Calculated properties

Compound  Space group  Case  Theory  Remark  Result
TaNb₃C₄  I4/mmm  -  WC  doubtful: it includes the strain energy of another functional's geometry  E_f -0.7 eV atom⁻¹
Au3Zn2Al  Cmmm  at 2.5 GPa  DFT-r2SCAN  -  average volume per atom 15 Å3/atom
Hf₂SnSSe₅  P3m1  uniaxially strained by +2.4% along [112̄0], zero transverse strain  RS-DDH  -  computed band-gap energy 1.1 eV
Pb₆SSe₅  C2/m  +0.5% (100) biaxial strain  DFT-r2SCAN  -  energy relative to the unstrained structure 0.328 meV atom⁻¹; mean biaxial stress (tension positive) 0.367 GPa
SrCu₂Si  P6₃/mmc  -  DFT-HSE06  -  near-Fermi-level density of states (DOS, window half-width ≈ 0.2 eV) 0.260 states/eV per atom
In₆N₂P₂SbAs  P1  -  DFT-PBEsol  -  average volume per atom 23 Å3/atom
BaCd₂S₃  Immm  constrained to the BaSr₂S₃ lattice  DFT-r2SCAN  -  mean NN distance 2.856 Å; average nearest-neighbor distance at the 6-coordinate Cd site 3.015 Å
bromine pentafluoride  Cmc2₁  -  QSGW  -  computed direct gap Eg,dir 8.783 eV
LaHTeS  Pm  -  DFT-HSE06  -  computed band-gap energy 2.7 eV
AgGaP2Se5S  P1  -  HSE06+D3  -  average volume per atom 24 Å3/atom
Hf₆TeSe₃  Amm2  -  HSE06+D3(BJ)  -  E_f -1.0 eV atom⁻¹
CaMgAgY  F4̄3m  +3.6% strain applied along the [110] axis  DFT-r2SCAN  -  minimum optical phonon frequency ω_min at the Γ point (imaginary modes negative) 55.33 1/cm